Computed values

Within r²SCAN, La3Rh2As2O4 in I4/mmm is found to have a crystal density of 6.96 g/cm³, an energy above the lowest-energy combination of other phases of 14 meV per atom, a cohesive energy Ec of 6.16 eV per atom and an electronic density of states at the Fermi level N(EF) of 0.16 per eV per atom. Ge3Te4 in R-3m (start: r²SCAN) was studied in G0W0@r²SCAN, where its hot-electron lifetime at 2 eV (G0W0) equals 17.1 fs, its electron λ_inel (2 eV, G₀W₀) equals 9.5 nm, its G0W0 hole lifetime at 2 eV equals 4.4 fs, its hole λ_inel (2 eV, G₀W₀) equals 3.1 nm and its electron λ_inel (5 eV, G₀W₀) equals 1.8 nm.